yttrium triiodide, nanosheet | HSE06 | conduction band minimum below the vacuum level 3.5 eV
HfSn₂S₆, nanosheet | PBEsol | conduction band minimum below the vacuum level 5.6 eV
zinc(II) chloride, nanosheet, -0.75% biaxial strain in its plane | r2SCAN | conduction band minimum below the vacuum level 2.8 eV
InSiTe₃, nanosheet, +3% biaxial strain in its plane | PBEsol | conduction band minimum below the vacuum level 4.6 eV
SnPbSe₂, nanosheet | r2SCAN (remark: doubtful) | conduction band minimum below the vacuum level 4.0 eV
B₂NSb, nanosheet, +0.75% biaxial strain in its plane | r2SCAN | conduction band minimum below the vacuum level 4.3 eV
SnSeTe, nanosheet, +2% biaxial strain in its plane | SCAN | conduction band minimum below the vacuum level 5.7 eV
MoSSe, sheet | r2SCAN (remark: doubtful) | conduction band minimum below the vacuum level 4.6 eV
SnMgSSe, nanosheet, +0.75% biaxial strain in its plane | HSE06 (remark: doubtful) | conduction band minimum below the vacuum level 4.1 eV
Sn₂SeTe, nanosheet | LDA | conduction band minimum below the vacuum level 3.7 eV
ScGeBiTe4, sheet | HSEsol (remark: doubtful) | conduction band minimum below the vacuum level 5.0 eV
zirconium disulphide, nanosheet, on the lattice of SnS2 | PBEsol | conduction band minimum below the vacuum level 5.3 eV
Hf₃TiSe₈, nanosheet | LDA | conduction band minimum below the vacuum level 5.5 eV
Ge₂Bi₂S₅, nanosheet | HSE06 | conduction band minimum below the vacuum level 5.0 eV
Pb₂SeTe, nanosheet | HSE06 (remark: doubtful) | conduction band minimum below the vacuum level 3.2 eV
Ge₂S₃Se, nanosheet, on the lattice of Sn2S3Se | HSEsol | conduction band minimum below the vacuum level 5.9 eV
SnInBiTe₄, nanosheet | PBEsol (remark: doubtful) | conduction band minimum below the vacuum level 4.9 eV
SnGeBi₄Se₈, nanosheet, +2% biaxial strain in its plane | mTASK (remark: doubtful) | conduction band minimum below the vacuum level 5.6 eV
HfS2, sheet | r2SCAN | conduction band minimum below the vacuum level 5.0 eV
GeSb₂Se₄, nanosheet | r2SCAN+rVV10 (remark: doubtful) | conduction band minimum below the vacuum level 4.7 eV
Ga₄TeSeS₂, nanosheet, +1.5% uniaxial strain along a shortest lattice vector | PBEsol (remark: doubtful) | conduction band minimum below the vacuum level 4.2 eV
WMoS₃Te, nanosheet, +0.8% biaxial strain in its plane | WC (remark: doubtful) | conduction band minimum below the vacuum level 4.7 eV
americium(III) oxychloride, nanosheet | rev-vdW-DF2+U+SOC | conduction band minimum below the vacuum level 4.1 eV
AgF, sheet | r2SCAN | conduction band minimum below the vacuum level 5.4 eV